Computed values

| Compound | Space group | Case | lab value | Functional | Remark | Result |
|---|---|---|---|---|---|---|
| C$_{4}$H$_{10}$F$_{4}$GeS$_{2}$ | P2$_{1}$/c | at p = 4.5 GPa | - | HSE06+D3(BJ) | - | calculated smallest direct gap 6.076 eV |
| Co$_{2}$Fe$_{4}$Ni$_{3}$Pt | Amm2 | at p = 9 GPa | - | PBEsol | - | calculated band gap 0.00 eV |
| Ga2ScB3N6 | P-62m | - | - | HSE06+D3 | doubtful | hole mass (harmonic mean over directions) 1.012 m_e |
| C$_{17}$H$_{10}$N$_{5}$O$_{8}$S$_{4}$ | P-1 | - | - | HSE12s | doubtful | hole mass (harmonic mean over directions) 2.604 m_e |
| Al$_{5}$Co$_{4}$Cu | R-3m | +2% biaxial strain parallel to (0001) | - | EAM (force field) | - | energy relative to the unstrained cell 6.796 meV/atom; mean in-plane stress, positive in tension 3.802 GPa |
| CaS$_{4}$Sr | P4/nbm | - | - | PBEsol | - | bulk modulus 58 GPa |
| BaCdO$_{8}$S$_{2}$ | R-3 | - | - | MACE-MPA-0 (machine-learned potential) | - | lowest optical phonon at the zone centre (negative if imaginary) 67.66 cm⁻¹ |
| AlAs$_{2}$Ga$_{2}$P | P3m1 | - | - | PET-OMAD-S (machine-learned potential) | - | energy of formation -0.38 eV/atom |
| RuC (ruthenium carbide) | Immm | - | - | PBEsol | - | density of states within about 0.2 eV of the Fermi level 0.486 states/eV per atom; mean Fermi velocity 4.555 10⁵ m/s |
| Pt$_{5}$SiZn | P4/mmm | - | - | PBEsol | doubtful | density of states within about 0.2 eV of the Fermi level 0.636 states/eV per atom |
| FePt2Ga | I4/mmm | -2% uniaxial strain along [001] | - | PBEsol | - | mean transverse strain 0.737 % |
| Ag$_{2}$AlSc$_{4}$Zn | R-3m | - | - | HSE06 | doubtful: differences from other cells or methods may come from unequal k-meshes, smearings or other settings | shear modulus (Hill average) 36.16 GPa; Young's modulus (Hill average) 94.56 GPa; elastic constant C11 149.8 GPa; elastic constant C12 57.21 GPa; elastic constant C13 39.01 GPa; elastic constant C33 167.1 GPa |
| Al$_{2}$AsSb | R3m | - | - | SevenNet-l3i5 (machine-learned potential) | - | shear modulus (Hill average) 23.11 GPa; Young's modulus (Hill average) 60.94 GPa; elastic constant C11 86.63 GPa; elastic constant C12 37.52 GPa; elastic constant C13 38.90 GPa; elastic constant C33 100.4 GPa |
| MgScRhPt | F-43m | - | - | r²SCAN | - | calculated band gap 0.00 eV |
| TiSe (titanium monoselenide) | Pnma | -2.4% biaxial strain parallel to (001) | - | r²SCAN | - | reflectance at 589 nm 47.73 %; refractive index at 589 nm 2.864; extinction coefficient at 589 nm 2.643; refractive index at 193 nm 2.220; extinction coefficient at 193 nm 2.091 |
| Hg$_{2}$P$_{4}$Sr$_{3}$ | C2/m | lattice parameters set to Sr$_{3}$Zn$_{2}$P$_{4}$ values | - | PET-MAD-S 1.6 (machine-learned potential) | - | bulk modulus 71 GPa |
| C$_{2}$Ge$_{5}$Si$_{8}$Sn | Fmm2 | +2.25% [100]/[010] shear strain | - | HSE06 | - | density of states within about 0.4 eV of the Fermi level 0.046 states/eV per atom |
| As$_{2}$In$_{3}$Sb | P-3m1 | uniaxially strained by +2.4% along [0001] | - | r²SCAN | - | volume 25.0 Å³/atom |
| AlFeRu$_{2}$ | Fm-3m | up-up-down-down magnetic structure | - | HSE06 | - | largest spin moment on one atom 3.514 μB |
| IrO$_{10}$Si$_{4}$ | P4/ncc | - | - | BEEF-vdW | - | energy of formation -2.26 eV/atom |
| AgAuNi$_{2}$Sn$_{4}$ | P2/m | - | - | BEEF-vdW | - | density of states within about 0.2 eV of the Fermi level 0.466 states/eV per atom |
| tetragonal YNbO4 | I41/a | +2% biaxial strain in the (001) plane | unstrained YNbO4 (C2/c): band gap = 4.1 eV | LC-ωPBE | - | calculated smallest direct gap 11.16 eV; median energy of the optical transitions 15.76 eV |
| La$_{2}$NiO$_{6}$V | R-3 | at p = 1.5 GPa | - | HSE06 | - | net moment 0.10 μB/atom |
| AgInTe$_{2}$ (silver indium telluride) | Pca2$_{1}$ | - | AgInTe2 (I-42d): formation enthalpy = -123 kJ/mol | SevenNet-l3i5 (machine-learned potential) | - | energy of formation -0.25 eV/atom |